Simulation summary

Q: What does DFT (PBE) give for monoclinic Sc3InO6 in Pc?
A: The energy of mixing from In2O3 and Sc2O3 in the Pbcn structure is 11.29 meV/atom.

Task: estimate the DFT (PBEsol) result for ScInO3 in Pna21 (remark: doubtful: it includes the strain energy of another functional's geometry).
Answer: energy of mixing from In2O3 and Sc2O3 in the Pbcn structure 18.58 meV/atom